DFT results

formula	system	method	remark	⁷¹Ga NMR quadrupolar coupling parameter C_Q [MHz]
low-density amorphous InGaZnO4 (4.75 g/cm³)	Ga atom (bonded to 4 O at 1.80 to 1.88 Å), undefected host, quenched structure no. 3	r²SCAN with semicore states	such values missed their lab check; a learned potential made the glass	-13.3